DFT-LDA predicts that TiMoN2 [P3m1] (remark: doubtful: it includes the strain energy of another functional's geometry) has an energy relative to the P-6m2 order with 12% unlike pairs of 0.585 meV/atom.